Simulation summary

compound, symmetry, system, experiment, functional, remark, result
trigonal TiSiC2, P3m1, "neutral titanium monovacancy (site 3 of 3), 36 atoms per supercell", -, PBE, "doubtful: the moment doesn't fit the electron count, so bands are partly filled on this k-mesh", total magnetic moment per cell 1.333 Bohr magnetons; largest single-site spin moment (m_max) 0.162 Bohr magnetons
trigonal TlIn2P3, P3m1, "(11-20) slab, 4.2 Å thick layer", -, PBE, -, IP 5.19 eV
trigonal AlBN2, P3m1, "(11-20) slab, 5.7 Å thick layer", -, r2SCAN, -, average nearest-neighbor distance ⟨d_NN⟩ 1.544 Å; film thickness (nucleus to nucleus) 4.628 Å; minimum interatomic distance 1.443 Å
GeSi5, I-4m2, -, -, PBEsol, -, lattice parameter a 3.873 Å; c-axis length 16.43 Å
orthorhombic BaCl2, Pnma, "(001) slab, 14.0 Å thick layer", -, r2SCAN, -, surface energy per unit area 0.31 J m-2
rhombohedral Al2O3, R3m, "(11-20) slab, 6.0 Å thick layer", Al2O3 (phase not stated): mean surface energy = 0.905 J/m² (face), PBEsol, -, surface energy per unit area 1.22 J m-2
monoclinic Co3Al4, Cm, "(010) slab, 6.8 Å thick layer", -, LDA, doubtful: it includes the strain energy of another functional's geometry, surface energy per unit area 2.50 J m-2
monoclinic Cs2KRbS6, Cm, -, -, SevenNet-l3i5 (machine-learned potential), -, E_f -0.83 eV per atom